{"formula": "amorphous HfO2 with 6.7 OH per nm²", "case": "reaction O-H* + Hf(OtBu)4 → O-Hf(OtBu)3* + tBuOH (Hf(OtBu)4 = tetrakis(tert-butoxo)hafnium) at a full inhibitor layer of butanethiol (bound by BuSH + OH* → C4H9S* + H2O; 3.3 per nm²), less one molecule per cell,, 1.19 nm² cell", "xc": "optB88-vdW//r2SCAN+rVV10", "remark": "not checked against measurements; one patch of a glass that a learned potential made", "energy change of reaction from isolated reactants to adsorbed products [eV]": -1.32}
{"formula": "elementary step CHNH₂* → NH₂* + CH* on θ-CuAl₂(001) with Al termination", "xc": "rev-vdW-DF2", "C–N distance in the transition state, breaking bond [Å]": 2.19, "magnitude of the imaginary frequency at the transition state in the rigid-slab approximation [cm⁻¹]": 449, "net Bader charge of the adsorbate at the transition state [e]": -1.98, "ZPE difference between transition state and initial state [eV]": -0.13}
{"formula": "initially bare α-quartz SiO2(0001), closed by siloxane bridges, after adsorbing 7.0 HCl per nm²", "case": "1.44 nm² cell", "xc": "r2SCAN+rVV10", "remark": "a rebuilt layer, which a real surface needn't reach", "average Bader charge on added H atoms coordinated to 1 O [e]": 0.63, "mean H-O bond length for added H bonded to 1 O [Å]": 0.965}
{"formula": "MgO", "case": "Mg vacancy defect (Vac_Mg), charge -1, spin 1/2, about C4v symmetry, nucleus: O with 6 Mg at 2.08 to 2.15 Å, 2.93 Å from the atom with the most spin, mean of 4 alike", "xc": "r2SCAN on HSE06 geometries", "remark": "HSE06, which gave the structure, may spread the hole too far", "¹⁷O nuclear quadrupole coupling e²Qq/h [MHz]": -0.65, "site spin magnetisation (Voronoi-cell integration) [electrons]": 0.032}
{"formula": "H2 adsorbed on Ru(0001) precovered with 2.9 tmm per nm²", "case": "1.02 nm² cell, tmm: trimethylenemethane", "xc": "r2SCAN+rVV10//rev-vdW-DF2", "remark": "the same calculation in rev-vdW-DF2 missed its lab check on clean surfaces; an adsorbed state may be short-lived", "E_ads (negative if bound) [eV]": -0.43}
{"formula": "InGaZnO₄ with an amorphous structure", "case": "In atom (neighbours O at 2.09, 2.09, 2.15, 2.17 and 2.23 Å; nearest metal Ga at 3.20 Å; 2.42 Å from the defect) at interstitial H (charge +1; as a hydroxyl; nearest metals In at 2.4 Å, In at 2.6 Å, Ga at 2.9 Å, In at 3.0 Å and Ga at 3.1 Å)", "xc": "DFT-r2SCAN", "remark": "not checked against measurements; a learned potential made the glass; without the cell's charged background, about 0.2 eV higher per unit of positive charge; with the core hole its sign may differ", "initial-state chemical shift of the In 1s binding energy from its mean in the defect-free film [eV]": 0.54, "initial-state In 1s core-level binding energy shift relative to the same atom in the defect-free structure [eV]": 0.44}
{"formula": "gas-phase reaction P(NiPr2)3 → P(NHiPr)(NiPr2)2 + propene", "xc": "r2SCAN-D4//PBE0-D3(BJ)", "remark": "not checked against measurements", "one-step activation enthalpy at 298 K [kJ mol⁻¹]": 256.9}
{"formula": "OH/H-terminated Si(100)-(2×1) (one of each per dimer, all OH on the same side of the dimer row)", "case": "O atom (bonded to 2 Si of the surface) of reacted RuO4 (split into O2Ru (on Si) and 2 × O (on Si)), at a coverage of 0.85/nm²", "xc": "r2SCAN ΔSCF on r2SCAN+rVV10 geometries", "remark": "not checked against measurements; other products may be lower", "O 1s binding energy shift relative to O bonded to Ru in gas-phase RuO₄ [eV]": -3.69, "initial-state component of the O 1s binding energy shift with respect to O bound to Ru in gaseous RuO₄ [eV]": -2.40, "final-state effect on the O 1s core-electron binding energy shift from O bonded to Ru in gaseous RuO₄ [eV]": -1.29}